1. interstitial H in amorphous In-Si-Zn oxide (In:Si:Zn = 3:1:2), 18 sampled sites that can trap electrons, Fermi level at the conduction band minimum: DD-PBE0 (remark: a learned potential made the glass; not checked against measurements) fraction of sites for which q = +1 is the stable charge state 72 %, fraction of sites for which q = -1 is the stable charge state 28 %
2. interstitial H in amorphous Ga-Sn oxide (Ga:Sn = 1:1), 12 sampled sites that can trap electrons, Fermi level at the conduction band minimum: HISS (remark: a learned potential made the glass; not checked against measurements) fraction of sites for which q = +1 is the stable charge state 83 %, fraction of sites for which q = -1 is the stable charge state 17 %